At the r²SCAN + spin-orbit coupling level, n-type conduction in Mo2 O11 Sb2 in #166 shows a highest power factor normalised by the relaxation time at room temperature of 6.7 ×10¹⁰ W/(m K² s), a highest power factor normalised by the relaxation time at 600 K of 16 ×10¹⁰ W/(m K² s) and a highest power factor normalised by the relaxation time at 900 K of 21 ×10¹⁰ W/(m K² s).

According to HSE06 + spin-orbit coupling, p-type carriers in α-B in #166 has a (S²σ/τ)_max at room temperature subject to abs(S) ≥ 100 μV/K of 4.4 ×10¹⁰ W/(m K² s), a (S²σ/τ)_max at T = 600 K subject to abs(S) ≥ 100 μV/K of 13 ×10¹⁰ W/(m K² s) and a (S²σ/τ)_max at T = 900 K subject to abs(S) ≥ 100 μV/K of 29 ×10¹⁰ W/(m K² s).

At the r²SCAN + spin-orbit coupling level, p-type carriers in Cd2 Sb2 Sr1 in #164 (remark: The undoped crystal's own electrons and holes change the coefficient by 10 μV/K or more up to 10¹⁸ per cm³ at 300 K, up to 10¹⁹ at 600 K and up to 10¹⁹ at 900 K, and the second set's often at heavier doping and lower temperature too. Those values, of which some even have their sign reversed, hang on the gap, and on giving electrons and holes the same relaxation time. r2SCAN usually makes a gap too narrow. HSE06 gives these bands a gap of 0.40 eV) shows a highest power factor normalised by the relaxation time at room temperature of 4.6 ×10¹⁰ W/(m K² s), a highest power factor normalised by the relaxation time at 600 K of 13 ×10¹⁰ W/(m K² s) and a highest power factor normalised by the relaxation time at 900 K of 23 ×10¹⁰ W/(m K² s).

According to r²SCAN + spin-orbit coupling, n-type conduction in As6 Ca5 Ga2 in #55 (remark: The undoped crystal's own electrons and holes change the coefficient by 10 μV/K or more up to 10¹⁹ per cm³ at 600 K and up to 10¹⁹ at 900 K, and the second set's often at heavier doping and lower temperature too. Those values hang on the gap, and on giving electrons and holes the same relaxation time. r2SCAN usually makes a gap too narrow. HSE06 gives these bands a gap of 0.69 eV) has a highest power factor normalised by the relaxation time at room temperature of 8.0 ×10¹⁰ W/(m K² s), a highest power factor normalised by the relaxation time at 600 K of 17 ×10¹⁰ W/(m K² s) and a highest power factor normalised by the relaxation time at 900 K of 23 ×10¹⁰ W/(m K² s).

At the HSE06 + spin-orbit coupling level, n-type conduction in Br12 Co1 Sc7 in #148 (remark: The electrons are so heavy that they may hop rather than move in bands, which the calculation assumes) shows a highest power factor normalised by the relaxation time at room temperature of 4.6 ×10¹⁰ W/(m K² s), a highest power factor normalised by the relaxation time at 600 K of 3.8 ×10¹⁰ W/(m K² s) and a highest power factor normalised by the relaxation time at 900 K of 3.1 ×10¹⁰ W/(m K² s).

According to r²SCAN + spin-orbit coupling, n-type conduction in Cu1 Ge1 N1 O1 in #26 has a (S²σ/τ)_max at T = 600 K subject to abs(S) ≥ 100 μV/K of 8.4 ×10¹⁰ W/(m K² s) and a (S²σ/τ)_max at T = 900 K subject to abs(S) ≥ 100 μV/K of 18 ×10¹⁰ W/(m K² s).

According to r²SCAN + spin-orbit coupling, n-type conduction in La2 Li1 O6 Ta1 in #14 has a highest power factor normalised by the relaxation time at room temperature of 9.6 ×10¹⁰ W/(m K² s), a highest power factor normalised by the relaxation time at 600 K of 15 ×10¹⁰ W/(m K² s) and a highest power factor normalised by the relaxation time at 900 K of 16 ×10¹⁰ W/(m K² s).

According to r²SCAN + spin-orbit coupling, n-type conduction in O6 Si2 Zr1 in #15 (remark: The electrons are so heavy that they may hop rather than move in bands, which the calculation assumes) has a highest power factor normalised by the relaxation time at room temperature of 9.9 ×10¹⁰ W/(m K² s), a highest power factor normalised by the relaxation time at 600 K of 9.8 ×10¹⁰ W/(m K² s) and a highest power factor normalised by the relaxation time at 900 K of 9.6 ×10¹⁰ W/(m K² s).